Calculated properties

In the lab, unstrained Ba2LaBiO6 (monoclinic double perovskite, C2/m) shows an optical gap of 1.77 eV (powder, diffuse reflectance). We ran hybrid DFT (HSE06) on Ba<sub>2</sub>LaBiO<sub>6</sub> [C2/m] (-3% strain applied along the [010] axis) and found that its theoretical bandgap energy is 3.7 eV.
We ran r²SCAN+rVV10 on Mg3Sc4Ir [P4/mmm] (remark: doubtful) and found that its largest local spin magnetic moment μ<sub>spin</sub> is 0.308 μB.
When TiSnTe<sub>4</sub> [P3m1] (+1.5% biaxial strain parallel to (0001), zero out-of-plane strain) is calculated with hybrid DFT (HSE06), the average DOS within approximately ±0.2 eV of the Fermi level is 0.198 states/eV per atom.
When ordered Ag<sub>2</sub>Te<sub>0.25</sub>Se<sub>0.75</sub> [P1] is calculated with PET-OMAD-S+D3(BJ) (machine-learned potential) (remark: doubtful: it relaxed to a cell whose proportions differ from the given one's by over 8%), the atomic volume is 19 A^3/atom.
We ran DFT (LDA) on Li2SrSiO4 [I-42m] and found that its theoretical direct gap E<sub>g</sub>,dir is 5.525 eV.
We ran HISS on MgAlGaSnAs<sub>4</sub> [I-4] (2 GPa) (remark: without LO-TO splitting) and found that its highest phonon wavenumber at q = 0 (without LO–TO splitting) is 359 cm⁻¹.
We ran mBEEF on Mg<sub>2</sub>LaPtGa [I4mm] (remark: doubtful: it includes the strain energy of another functional's geometry) and found that its E<sub>form</sub> is -0.7 eV per atom.
When Ca2PF [Pmmn] (+3% biaxial strain in the (001) plane, other dimensions held) is calculated with PBEsol+D3, the E<sub>strain</sub> is 16.59 meV per atom and the mean in-plane normal stress in the tension-positive convention is 4.066 GPa.
When CdIn<sub>2</sub>SnN<sub>4</sub> [I-42m] is calculated with PET-OMat-S (machine-learned potential), the atomic volume is 16 A^3/atom.
We ran DFT (r2SCAN) on CsRbS [F-43m] (remark: without LO-TO splitting) and found that its highest phonon wavenumber at q = 0 (without LO–TO splitting) is 139 cm⁻¹.
When Nb<sub>6</sub>VAl [Pm-3] is calculated with DFT (r2SCAN), the dimensionless electron–phonon coupling λ<sub>el</sub>-ph is 0.501 and the electronic mean free path ℓ at 300 K is 2.298 nm.
We ran PET-OMat-S (machine-learned potential) on HfRuCu4 [F-43m] and found that its E<sub>form</sub> is -0.1 eV per atom.